Crystal; System; Functional; Remark; Surface excess stress per side of the slab, parallel to the 5.06 Å cell axis (negative if compressive) [N/m]; Excess stress per surface transverse to the 5.06 Å cell edge (positive values tensile) [N/m]; abs. excess shear stress (per face, along the 5.06 Å cell axis) [N/m]
a free-standing (001) film of 6 cation layers cut from polar orthorhombic (Pca21) ZrO2; polar axis c, with 1 × (O added as a peroxide) on each face per 27 Å² cell, faces named by its polarization as cut; r2SCAN+rVV10; "not checked against measurements; the film left that phase as it relaxed, and what it became depends on the search"; 0.66; 6.03; 4.98